Calculated properties

Q: What does DFT (PBEsol) give for Au2Cu [P-1]?
A: The DOS within ~0.4 eV of E_F is 0.285 states/eV per atom.

Q: What does HSEsol give for MnCo2Ga3 [P4/mmm] (remark: doubtful: the cell isn't fully relaxed)?
A: The DOS within ~0.4 eV of E_F is 0.386 states/eV per atom, the near-E_F spin polarization is -33.99 % and the maximum local spin moment is 3.830 μ_B.

Q: What does HSE06 hybrid DFT give for BaSr3N4Cl2 [P1] (remark: doubtful: a missing or small moment may come from starting with too little spin, or none)?
A: The DOS within ~0.4 eV of E_F is 0.149 states/eV per atom.

Q: What does HISS give for Fe3GaGe2 [Cmmm]?
A: The DOS within ~0.4 eV of E_F is 0.306 states/eV per atom, the near-E_F spin polarization is -2.71 % and the maximum local spin moment is 2.900 μ_B.

Task: estimate the DFT (PBEsol) result for Hf3Pt2 [C2/m].
Answer: DOS within ~0.4 eV of E_F 0.982 states/eV per atom

Q: What does r²SCAN-L give for ZrMoN2 [P-6]?
A: The DOS within ~0.4 eV of E_F is 0.217 states/eV per atom.

Task: estimate the DFT-LDA result for TiVS4 [P2/m] (remark: doubtful: the cells may be in different spin or electronic states, so their differences needn't come from the stated change).
Answer: DOS within ~0.4 eV of E_F 0.653 states/eV per atom

Task: estimate the optB86b-vdW result for NiPt5Cu4Ga2 [C2/m].
Answer: DOS within ~0.4 eV of E_F 0.449 states/eV per atom

Task: estimate the DFT (PBEsol) result for Pd2CuSn2 [C2/m].
Answer: DOS within ~0.4 eV of E_F 0.289 states/eV per atom and maximum phonon frequency at Γ (simulation cell) 189.2 cm⁻¹

Q: What does r2SCAN meta-GGA give for MgScCu2Ag2 [Imm2]?
A: The DOS within ~0.4 eV of E_F is 0.493 states/eV per atom, the maximum phonon frequency at Γ (simulation cell) is 276.1 cm⁻¹ and the ΔE_mix vs. F-43m MgScCu4 and F-43m MgScAg4 is 40.29 meV per atom.

Q: What does HSE06 hybrid DFT give for V3Pd2 [I4/mmm]?
A: The DOS within ~0.4 eV of E_F is 0.591 states/eV per atom and the maximum phonon frequency at Γ (simulation cell) is 345.0 cm⁻¹.

Q: What does LAK give for InGaAl4N5As [Cm]?
A: The DOS within ~0.4 eV of E_F is 0.032 states/eV per atom.